{"formula": "wurtzite ZnSe", "sg": "P63mc", "case": "+2.4% biaxial strain in the (10-10) plane, other dimensions held", "xc": "PBE", "mean NN distance [Å]": 2.510, "shortest bond length from Se to its first coordination sphere [Å]": 2.510, "maximum first-shell bond length around selenium [Å]": 2.541}